Simulation summary

r²SCAN+rVV10 run on Y2CdS4 thiospinel finished: theoretical band-gap energy = 1.54 eV
r²SCAN+rVV10 run on YBiO2I2 (space group P4mm) finished: theoretical band-gap energy = 2.22 eV
r2SCAN run on MgMnRh2 (space group P4/mmm, #123) finished: theoretical band-gap energy = 0.00 eV
r²SCAN+U run on Rb2MnBr5 (space group P4/mmm, #123) finished: theoretical band-gap energy = 0.63 eV